DFT (PBEsol) predicts that Hf1 O4 W1 in P2_1/c (remark: doubtful: it includes the strain energy of another functional's geometry) has a heat of formation of -2.63 eV per atom.
SevenNet-0 (machine-learned potential) gives Ge2 O8 Ta1 Y1 in I-4 a heat of formation of -2.42 eV per atom.
DFT (PBE) gives Sn substituting for Sc in Sc2AlN3 in Immm (1 in 10) a ΔE_sub of 5.21 eV.
DFT (PBE) gives Ba2BiSbS6 in C2/m an avg. distance from Ba to its 5 NNs of 3.208 angstrom.
RPBE+D3 gives the (11-20) surface of InGaNSb in P3m1 (5.8 Å film) an E_vac − E_CBM of 4.35 eV.
DFT (PBE) gives a substitutional iodine impurity at the sulfur site (IS) (next to 3 Sb) in Nb1 S4 Sb1 in P-6m2 (1 in 16) (remark: doubtful: it includes the strain energy of another functional's geometry) a ΔE_sub of -0.82 eV.
WC predicts that WSiC2 in R3m (remark: doubtful: it includes the strain energy of another functional's geometry) has a heat of formation of 0.30 eV per atom.
PW91 gives the (001) surface of indium monotelluride in Fm-3m (9.4 Å film) (remark: doubtful: it includes the strain energy of another functional's geometry) a surface energy σ of 0.19 J m-2.
DFT (PBEsol) gives a substitutional copper impurity at the zinc site (CuZn) in Hg1 Se1 Te1 Zn1 in R3m (1 in 7) (remark: doubtful) a total spin moment per cell of 0.424 μ_B and a max. atomic spin moment ms of 0.072 μ_B.
revPBE predicts that neutral antimony on the tin site (SbSn) (site 3 of 3) in Ag10 Cu2 Sb1 Sn3 in Pm (32-atom cell, from the pure elements) (remark: doubtful: it includes the strain energy of another functional's geometry) has a formation enthalpy of 0.21 eV.
DFT (PBE) predicts that Si substituting for Ga (site 2 of 2) in ScGaAlN3 in P3m1 (1 in 6) has a cell parameter a of 3.259 angstrom, a c lattice constant of 15.92 angstrom, an average nearest-neighbor distance at the 4-coordinate dopant site of 1.802 angstrom and a change in cell volume per atom of -1.019 %.
DFT (PBEsol) predicts that the (001) surface of C49 titanium disilicide (3.6 Å film) has an E_vac − EF of 4.37 eV. In experiments on TiSi2 (Fddd), the work function is 3.95 eV.